DFT results

MACE-MPA-0 (machine-learned potential) predicts that Fe5PtPd2Ni2 (P4mm) has a heat of formation of -0.06 eV per atom. MACE-MPA-0 (machine-learned potential) gives ZrFeRhGa (F-43m) a heat of formation of -0.52 eV per atom.